Calculations on hcp Fe in No. 194 (+1.5% (0001) biaxial strain, out-of-plane dimension fixed) with DFT (PBE) yield a near-Fermi-level density of states (DOS, window half-width ≈ 0.2 eV) of 1.229 states/eV per atom and a mean Fermi velocity ⟨v_F⟩ of 3.645 10⁵ m/s. With DFT (PBEsol), we obtain for CN3Zr4 in No. 166 ((0001) in-plane biaxial strain of -2.4%) an a-axis length of 3.165 angstrom, a lattice parameter c of 32.34 angstrom, a mass per unit volume of 7.437 g/cm³, a mean distance to the closest neighbouring atom of 2.262 angstrom, a shortest center-to-vertex distance in the N coordination polyhedron of 2.256 angstrom and a distance from nitrogen to the furthest atom in its first coordination sphere of 2.298 angstrom.